formula, symmetry, functional, remark, net spin moment [μ_B/atom]
orthorhombic La₄Ga₆O₁₅, Ima2, r²SCAN+rVV10, -, 0.00
orthorhombic LiNdTi₂O₆, Pmc2₁, DFT (r2SCAN), 4f moments left out, 0.00
tetragonal magnesium germanium phosphide, I4̄2d, hybrid DFT (HSE06), -, 0.00
HfSn2, Fddd, r²SCAN+rVV10, -, 0.00
orthorhombic LaSiN₂, Cmce, DFT (r2SCAN), -, 0.00
orthorhombic Be₅Ge₂Si₃N₁₀, C222, DFT (r2SCAN), -, 0.00
Zr12Si8SeS3, Pmmn, DFT (r2SCAN), -, 0.00
CaAlTaO5, C2/c, hybrid DFT (HSE06), -, 0.00
rhombohedral Na₂Th₈(CN₂)₅N₈, R3̄m, DFT (r2SCAN), -, 0.00
monoclinic Ba₃GeI₂, C2/m, DFT (r2SCAN), -, 0.00
BiTeOF7, P-1, HSEsol, -, 0.00
orthorhombic cesium tetrafluoroargentate(III), Cmc2₁, r²SCAN+rVV10, -, 0.00
trigonal Ba₂₄Ca₄₇Si₃P₄₆, P31m, LAK, -, 0.00
monoclinic MnSn₃O₈, P2₁/c, r²SCAN+rVV10, -, 0.00
LiRh6In5, C2/m, DFT (r2SCAN), -, 0.00
tetragonal Y₃SiN₄H, I4/mcm, DFT (r2SCAN), -, 0.00
triclinic KCa₂Ta₃O₁₀, P1̄, DFT (r2SCAN), -, 0.00
rhombohedral Zr₂TiAl₃, R3̄m, DFT (r2SCAN), -, 0.00
hexagonal tungsten trioxide, P6₃cm, hybrid DFT (HSE06), -, 0.00
monoclinic NaCa₂ReO₆, P2₁/c, DFT (r2SCAN), -, 0.00
tetragonal Mg₆Zn₅Ga₂Sb₂O₁₈F₂, I4̄, DFT (r2SCAN), -, 0.00
tetragonal RbRh₈Al₆Te₂, P4/mmm, DFT (r2SCAN), -, 0.00
Cs16W7O29, P1, DFT (r2SCAN), -, 0.00
monoclinic Hf₂ZrCN₂, C2/c, DFT (r2SCAN), -, 0.00